With harmonic transition-state theory on r2SCAN+rVV10//rev-vdW-DF2, we obtain for CHCHCHCHCCHC* → CHCCHCHCCHC* + H* on Ru(10-11) (remark: the same calculation in rev-vdW-DF2 missed its lab check on barriers; close to its periodic image, so may depend on the cell's size) a log10 of the forward rate constant in s⁻¹ at 200 °C of 11.0, a log10 of the forward rate constant in s⁻¹ at 300 °C of 11.4, a log10 of the forward rate constant in s⁻¹ at 400 °C of 11.6 and a log₁₀(k_−1/s⁻¹), reverse step, per site with θ = 1 for each reacting adsorbate, T = 300 °C of 5.4.

Calculations on BH2OH* → BHOH* + H* on Mo(111) with harmonic transition-state theory on optB88-vdW//rev-vdW-DF2 (remark: the same calculation in rev-vdW-DF2 missed its lab check on barriers) yield a log10 of the forward rate constant in s⁻¹ at 200 °C of 12.2, a log10 of the forward rate constant in s⁻¹ at 300 °C of 12.4, a log10 of the forward rate constant in s⁻¹ at 400 °C of 12.6, a log₁₀(k_−1/s⁻¹), reverse step, per site with θ = 1 for each reacting adsorbate, T = 300 °C of 9.7 and a reactive sticking coefficient at 300 °C (log10) of 0.0.